Simulation summary

compound	space group	case	method	remark	magnetization M [μ_B/atom]
Nb10FeSn7	P-31m, trigonal	-	PBE	-	0.12
MnFe2Co	R-3m	-1% uniaxial strain along [11-20]	PBE	doubtful	0.95
BaCaVO4	I4mm, tetragonal	under biaxial strain of +1.5% in the (100) plane	PBEsol	-	0.12
NiCO3	R-3c, rhombohedral	sheared by +4.5% between the [11-20] and [1-100] axes	LDA+U	-	0.00